Simulation summary

- Ga8P3As2Sb3 (space group P3m1), Sn substituting for Ga (next to 1 P and 3 Sb), 1 in 24: LDA (remark: doubtful: it includes the strain energy of another functional's geometry) substitution energy 1.28 eV
- MgPd2As (space group #63), (001) surface plane, 7.2 Å slab: r2SCAN surface energy 1.35 J/m2
- Hg2NbF6 (space group #162), (10-10) surface plane, 8.7 Å slab: HSE06 work function 6.44 eV
- silicon ditelluride, silicon-site antimony in a sheet, 1 in every 8 substituted: BLYP (remark: doubtful) work function 4.55 eV
- ZrTi4Ir (space group #12), (100) surface plane, 12.1 Å slab: rev-vdW-DF2 density of states within about 0.2 eV of the Fermi level 1.269 states/eV per atom
- La2YSb2 (space group #127), antimony-site tin, 1 in every 16 substituted: r2SCAN lattice constant a 8.468 Å, lattice constant c 4.452 Å, mean distance from the doped site to its 9 nearest neighbours 3.342 Å, change in volume per atom 0.091 %
- silicon (space group #12), (100) surface plane, H-passivated thin film, t = 12.0 Å: rVV10 ionization potential 4.82 eV
- VCr2 (space group #63): PET-OMat-S (machine-learned potential) formation energy -0.07 eV/atom
- In3Ga2Te5 (space group #139), (110) surface plane, 6.1 Å slab: LDA (remark: doubtful) density of states within about 0.2 eV of the Fermi level 0.377 states/eV per atom
- BeGeN2 (space group #33), (100) surface plane, 7.7 Å slab: PET-MAD-S 1.6 (machine-learned potential) surface energy 2.14 J/m2
- Cd2Zn3S5 (space group #5), (100) surface plane, 13.2 Å slab: HISS ionization potential 6.63 eV
- Ca4AuSnN2 (space group Amm2), (110) surface, 4.3 Å film: r2SCAN+D3(BJ) work function 3.20 eV
- Ca6YSe8 (space group #139), calcium-site cadmium, 1 in every 12 substituted: r2SCAN+SOC (remark: doubtful: it includes the strain energy of another functional's geometry) substitution energy 3.54 eV
- FeCoAl2 (space group Fm-3m), (110) surface, 10.0 Å film: LDA magnetic moment 0.22 μB/atom
- PdAg15 (space group P-6m2): rMS-RPBEl density of states within about 0.4 eV of the Fermi level 0.312 states/eV per atom
- Y2CuSe (space group #166), yttrium-site lanthanum, 1 in every 14 substituted: r2SCAN lattice constant a 3.955 Å, lattice constant c 21.34 Å, mean distance from the doped site to its 6 nearest neighbours 2.991 Å, change in volume per atom 1.244 %